Calculated properties

Within DFT (r2SCAN), interstitial H near the interface of amorphous HfO2 on amorphous SiO2 (0.7 Å into the amorphous SiO2 from interface 2, bonded to 1 O at charge +1, bonded to 1 Hf at charge -1) (remark: one site in one model; a metastable level in HSE06; the H stays a proton, with its electrons on the stack's own atoms; its depth differs with its charge; the same calculation in HSE06 missed its lab check) is found to have a +1/0 CTL referenced to the VBM of amorphous HfO₂ of 4.42 eV and a 0/-1 CTL referenced to the VBM of amorphous HfO₂ of 1.43 eV.